crystal & symmetry & theory & remark & result \\
\hline
Ba4PTe2I & I4/mmm & MS-PBEl & - & directional harmonic mean hole mass ⟨1/m$_{h}$*⟩⁻¹ 0.696 m_e \\
MgLuNO & P4/mmm & DFT-r2SCAN & - & directional harmonic mean hole mass ⟨1/m$_{h}$*⟩⁻¹ 0.304 m_e; Voigt–Reuss–Hill shear modulus 134.3 GPa; aggregate Young's modulus Y (VRH) 320.0 GPa; elastic modulus C$_{11}$ 336.9 GPa; elastic modulus C$_{12}$ 64.17 GPa \\
HfMgF$_{6}$ & Fm-3m & SCAN+rVV10 & doubtful & directional harmonic mean hole mass ⟨1/m$_{h}$*⟩⁻¹ 3.270 m_e \\
GaAl$_{5}$InP$_{4}$Sb$_{3}$ & Cm & DFT-PBEsol & - & directional harmonic mean hole mass ⟨1/m$_{h}$*⟩⁻¹ 0.320 m_e; Voigt–Reuss–Hill shear modulus 35.46 GPa; aggregate Young's modulus Y (VRH) 90.16 GPa; frequency of the highest optical mode at Γ in the computed cell 422.4 cm⁻¹; mixing energy relative to InGa$_{6}$P$_{4}$Sb$_{3}$ and InAl$_{6}$P$_{4}$Sb$_{3}$ in the Cm structure 6.514 meV per atom; Poisson's ratio (Hill) 0.271 \\
CaB$_{2}$Se$_{4}$ & Cccm & DFT-PBEsol & doubtful & directional harmonic mean hole mass ⟨1/m$_{h}$*⟩⁻¹ 0.498 m_e \\
Zn3SnSe4 & I-42m & DFT-r2SCAN & - & directional harmonic mean hole mass ⟨1/m$_{h}$*⟩⁻¹ 0.640 m_e \\
MgZn3S3Te & P3m1 & DFT-r2SCAN & - & directional harmonic mean hole mass ⟨1/m$_{h}$*⟩⁻¹ 0.332 m_e \\
Sr$_{2}$Cs$_{2}$PAs & P4mm & mTASK & - & directional harmonic mean hole mass ⟨1/m$_{h}$*⟩⁻¹ 1.248 m_e \\